Calculated properties

AgCsTeS3 [P21/c, No. 14] by r2SCAN+rVV10 -> √⟨u_a²⟩ of Cs at 298 K 0.154 Å, root-mean-square displacement of cesium atoms along b at 298 K 0.177 Å, rms displacement of Cs along c at 298 K 0.156 Å, √⟨u_a²⟩ of Ag at 298 K 0.172 Å, root-mean-square displacement of silver atoms along b at 298 K 0.148 Å, rms displacement of Ag along c at 298 K 0.174 Å
Sb4O5F2 [P21/c, No. 14] by r2SCAN+rVV10 (remark: has imaginary modes; without LO-TO splitting) -> highest phonon wavenumber at q = 0 (without LO–TO splitting) 882 1/cm